{"compound": "NaAcFeH6", "space_group": "P3m1, no. 156", "system": "neutral H vacancy (V_H) (site 1 of 2), 27-atom simulation cell", "method": "r²SCAN", "net spin magnetic moment per cell [μB]": 1, "maximum atom-resolved spin moment [μB]": 0.465}
{"compound": "ilmenite-type MgGeO3", "space_group": "R-3", "system": "Mn substituting for Mg, 1 in 8", "method": "PBEsol+SOC", "net spin magnetic moment per cell [μB]": 4.999, "maximum atom-resolved spin moment [μB]": 4.416, "maximum absolute local orbital moment [μB]": 0.000}
{"compound": "silver tetracyanoborate", "space_group": "P-43m, no. 215", "system": "Y substituting for Ag (Y_Ag), site fraction 1/4", "method": "WC", "net spin magnetic moment per cell [μB]": 2, "maximum atom-resolved spin moment [μB]": 0.408}
{"compound": "LiSr3IrO6", "space_group": "R-3c, no. 167", "system": "Co substituting for Ir (Co_Ir), site fraction 1/4", "method": "HSE06", "net spin magnetic moment per cell [μB]": 8, "maximum atom-resolved spin moment [μB]": 1.614}
{"compound": "MgZn2S2Se", "space_group": "Cm", "system": "As substituting for S (next to 1 Mg and 3 Zn), 1 in 12", "method": "LDA", "net spin magnetic moment per cell [μB]": 1, "maximum atom-resolved spin moment [μB]": 0.473}
{"compound": "SrHOI", "space_group": "P63mc", "system": "Te substituting for I, 1 in 8", "method": "PBEsol", "remark": "doubtful: the moment doesn't fit the electron count, so bands are partly filled on this k-mesh", "net spin magnetic moment per cell [μB]": 0.778, "maximum atom-resolved spin moment [μB]": 0.402}
{"compound": "thortveitite (scandium disilicate)", "space_group": "C2/m, no. 12", "system": "Cr substituting for Si (Cr_Si), site fraction 1/8", "method": "BEEF-vdW", "net spin magnetic moment per cell [μB]": 2, "maximum atom-resolved spin moment [μB]": 1.784}
{"compound": "YSc2Al3N6", "space_group": "P-3m1", "system": "neutral Sc vacancy, 48-atom cell", "method": "BLYP", "remark": "doubtful: the moment doesn't fit the electron count, so bands are partly filled on this k-mesh", "net spin magnetic moment per cell [μB]": 1.707, "maximum atom-resolved spin moment [μB]": 0.203}
{"compound": "Ba3Sn2O7", "space_group": "I4/mmm", "system": "In substituting for Sn, 1 in 4", "method": "r²SCAN+rVV10", "net spin magnetic moment per cell [μB]": 1, "maximum atom-resolved spin moment [μB]": 0.171}
{"compound": "Ti5Co4Pd", "space_group": "P4/mmm, no. 123", "system": "Zn substituting for Co (Zn_Co) (13-fold site), site fraction 1/16", "method": "PBEsol", "remark": "doubtful", "net spin magnetic moment per cell [μB]": 9.702}
{"compound": "RbTaSBr4", "space_group": "C2", "system": "neutral Br vacancy (3-fold site), 28-atom cell", "method": "rVV10", "remark": "doubtful: the moment doesn't fit the electron count, so bands are partly filled on this k-mesh", "net spin magnetic moment per cell [μB]": 0.900, "maximum atom-resolved spin moment [μB]": 0.253}
{"compound": "ScIn3S6", "space_group": "R3, no. 146", "system": "Ti substituting for In (Ti_In) (site 1 of 3), site fraction 1/12", "method": "TASK", "net spin magnetic moment per cell [μB]": 1, "maximum atom-resolved spin moment [μB]": 0.869}
{"compound": "reidite (ZrSiO4)", "space_group": "I41/a", "system": "Br substituting for O, 1 in 16", "method": "PBEsol", "net spin magnetic moment per cell [μB]": 1, "maximum atom-resolved spin moment [μB]": 0.241}
{"compound": "Ba3Y4O9", "space_group": "R3", "system": "Pb substituting for Y (site 2 of 4), 1 in 8", "method": "r²SCAN", "remark": "doubtful", "net spin magnetic moment per cell [μB]": 1}
{"compound": "Mg3Nb6O11", "space_group": "P-3m1", "system": "W substituting for Mg (6-fold site), 1 in 6", "method": "r²SCAN", "net spin magnetic moment per cell [μB]": 2.001}
{"compound": "IGZO", "space_group": "R3m, no. 160", "system": "Re substituting for Zn (Re_Zn), site fraction 1/4", "method": "r²SCAN", "remark": "doubtful", "net spin magnetic moment per cell [μB]": 0.110, "maximum atom-resolved spin moment [μB]": 0.025}